Computed values

Calculations on Cs2P2S6 (space group Immm) with DFT-HSE06 yield a calculated band gap of 2.91 eV.
With DFT-r2SCAN, we obtain for Sr3BiO3Cl3 (space group Pnma) a calculated band gap of 4.47 eV.
With DFT-r2SCAN, we obtain for Zr4MnCu (space group P4/mcc) a calculated band gap of 0.00 eV.
Calculations on C8H2ClIN2S2Se2 (space group Pc) with DFT-HSE06 yield a calculated band gap of 2.02 eV.
Calculations on Fe2VBr8 (space group C2/m) with DFT-HSE06 yield a calculated band gap of 1.97 eV.
With DFT-HSE06, we obtain for Tl2CdF4 (space group I4/mmm) a calculated band gap of 4.78 eV.
With DFT-HSE06, we obtain for cubic perovskite RbPbCl3 a calculated band gap of 2.65 eV.
Calculations on VMn2Rh3 (space group Pmmm) with DFT-r2SCAN yield a calculated band gap of 0.00 eV.
Calculations on Rb2UO2Cl4·2H2O (space group P-1) with DFT-HSE06 yield a calculated band gap of 4.27 eV.
With DFT-HSE06, we obtain for Sr2MnPd3Sb4 (space group P-4m2) a calculated band gap of 0.00 eV.
With DFT-r2SCAN, we obtain for Pb2MgWO6 (space group Fm-3m) a calculated band gap of 2.81 eV.
Calculations on BaEuVO4 (space group C2) with DFT-HSE06 yield a calculated band gap of 0.00 eV.
Calculations on Cs4KPu3O12 (space group Immm) with DFT-r2SCAN yield a calculated band gap of 0.41 eV.
With GW (G0W0@r2SCAN), we obtain for hexagonal FeInO3 a calculated band gap of 2.45 eV.
With DFT-HSE06, we obtain for C5H11NO (space group P21/c) a calculated band gap of 6.82 eV.
Calculations on BaAu5In2 (space group Pnma) with DFT-r2SCAN yield a calculated band gap of 0.00 eV.